[hybrid DFT (HSE06)] Nb-Au compound Nb3Au [#123], (110) surface plane, 4.8 Å thick (remark: doubtful: it includes the strain energy of another functional's geometry): specific surface energy = 2.0 J m-2
[rSCAN] Sr-Ga compound SrGa6 [#123] (remark: doubtful: it includes the strain energy of another functional's geometry): formation enthalpy = -0.3 eV per atom
[r2SCAN+rVV10] CsCrSe2 [R-3m], (11-20) surface, 3.9 Å film: computed E_g = 0.0 eV
[SevenNet-l3i5 (machine-learned potential)] lanthanum oxide (La3O8) [#162]: formation enthalpy = -1.6 eV per atom
[PBEsol+DMFT] Fe-Co-Al compound FeCoAl2 [#123], substitutional Hg impurity at the Al site (Hg(Al)), doped with 12.5% mercury and biaxially strained by +2.25% in the (001) plane: maximum dynamically screened moment of a d shell in the paramagnetic state = 0.680 μB, largest instantaneous d-shell magnetic moment = 1.772 μB
[DFT-PBEsol] Co-Ag-Al compound CoAg4Al3 [#25], substitutional Fe impurity at the Co site (Fe(Co)), site fraction 1/4: substitution energy E_sub = 0.4 eV
[DFT (r2SCAN)] CsNaPH [#156], substitutional Ge impurity at the P site (Ge(P)), doped with 25% germanium: M_tot per cell = 1 μB, highest spin moment of any atom = 0.059 μB
[HISS] Sr-Ag-Ga compound Sr2AgGa [#38], (010) surface plane, 4.5 Å thick (remark: doubtful: it includes the strain energy of another functional's geometry): specific surface energy = 0.5 J m-2
[HSEsol] Zr-Ir-Pt compound Zr4IrPt [#124], neutral Pt self-interstitial (Pt(i)), 24 atoms per supercell (remark: doubtful: the average over energy may be far from the value at the Fermi level itself, and can even change the other way): average DOS within approximately ±0.4 eV of the Fermi level = 0.776 states/eV per atom
[r2SCAN+D3(BJ)] SnPt3S4Se4 [#8], neutral S-on-Pt antisite (S(Pt)) (next to 3 S and 3 Se), 36 atoms per supercell: computed largest E_g near the Fermi energy = 0.364 eV, computed energy separation between the highest filled and lowest empty states = 0.364 eV
[DFT-PBEsol] zirconium selenide (Zr2Se) [#194], (11-20) surface plane, 3.5 Å thick: specific surface energy = 1.5 J m-2
[MACE-MPA-0 (machine-learned potential)] sodium magnesium aluminum selenide (NaMg2AlSe4) [#121]: G_Hill = 12.61 GPa, VRH-averaged elastic modulus E = 34.12 GPa, elastic constant C11 = 56.01 GPa, elastic constant C12 = 30.48 GPa, elastic constant C13 = 34.24 GPa, elastic constant C33 = 41.40 GPa
[DFT (r2SCAN)] IrN2 [P21/c]: formation enthalpy = 0.3 eV per atom
[hybrid DFT (HSE06)] rock-salt ZrN [Fm-3m], (001) surface, 9.1 Å film: average DOS within approximately ±0.2 eV of the Fermi level = 0.362 states/eV per atom
[SCAN+rVV10] In-Au-Sn compound InAu3Sn3 [#148], (10-11) surface plane, 13.1 Å thick: average DOS within approximately ±0.2 eV of the Fermi level = 0.409 states/eV per atom
[DFT (r2SCAN)] zirconium iridium platinum silicide (Zr2IrPt3Si4) [#115], neutral Ir-on-Zr antisite (Ir(Zr)), 40 atoms per supercell: mean radial displacement of the defect's first coordination shell (positive outward) = -0.041 Å, maximum host-atom displacement = 0.154 Å
[DFT (r2SCAN)] TlO4Br [#62], (001) surface plane, 3.8 Å thick: computed E_g = 4.1 eV
[DFT (LDA)] niobium cobalt telluride (NbCoTe2) [#156], sheet, 1 ML (remark: doubtful): VBM depth below vacuum = 5.0 eV
[hybrid DFT (HSE06)] Ca5As4P4 [#12]: lattice parameter along the a axis = 7.050 Å, b lattice parameter = 12.20 Å, c-axis lattice parameter = 7.638 Å, D_calc = 3.325 g/cm³, average nearest-neighbour interatomic distance = 2.503 Å, β (conventional cell) = 108.4 degrees
[SOGGA] Ti-Rh-Cu compound Ti2Rh3Cu [#164]: computed E_g = 0.0 eV
[OFR2] MgRh2In [Fm-3m], Ag substituting for Mg, 12.5% Ag: average DOS within approximately ±0.4 eV of the Fermi level = 0.410 states/eV per atom
[CAM-B3LYP] wurtzite-stannite Cu2ZnSiS4, substitutional Sc impurity at the Zn site (Sc(Zn)), site fraction 1/4: computed energy separation between the highest filled and lowest empty states = 3.911 eV, M_tot per cell = 1 μB, highest spin moment of any atom = 0.669 μB
[BEEF-vdW] Au7CdInGa2 [C2] (remark: doubtful: it relaxed to a cell whose proportions differ from the given one's by over 8%): mean atomic volume = 21 Å³ per atom
[r2SCAN+SOC] Mg-Au-Ag-Zn compound Mg2Au4AgZn [#123]: average DOS within approximately ±0.4 eV of the Fermi level = 0.266 states/eV per atom
[hybrid DFT (HSE06)] Ba2VS4 [P21/m], Nb substituting for V, 1 in 4: average DOS within approximately ±0.4 eV of the Fermi level = 0.002 states/eV per atom, M_tot per cell = 4 μB, highest spin moment of any atom = 1.712 μB
[HSE06+D3] calcium cadmium iodide (CaCdI4) [#12]: lattice parameter along the a axis = 16.17 Å, b lattice parameter = 4.384 Å, c-axis lattice parameter = 7.618 Å, D_calc = 4.601 g/cm³, average nearest-neighbour interatomic distance = 3.039 Å, β (conventional cell) = 118.1 degrees
[rVV10] yttrium bromide (YBr3) [#148], sheet, 2 monolayers: energy of cleavage = 0.2 J m-2
[hybrid DFT (HSE06)] half-Heusler HfRhAs, substitutional Y impurity at the Hf site (Y(Hf)), site fraction 1/8: computed largest E_g near the Fermi energy = 0.951 eV, computed energy separation between the highest filled and lowest empty states = 0.000 eV
[DFT (LDA)] MgSc2SnO6 [P-3m1]: m_e* = 0.52 m_e
[HISS] Sc3Ge2 [R-3], Ti substituting for Sc (13-fold site), 1 in 18: average DOS within approximately ±0.4 eV of the Fermi level = 0.438 states/eV per atom
[DFT (LDA)] Cs2NiBrCl5 [I4mm]: formation enthalpy = -1.4 eV per atom
[OFR2] lanthanum yttrium oxide (LaYO3) [#148]: mean atomic volume = 16 Å³ per atom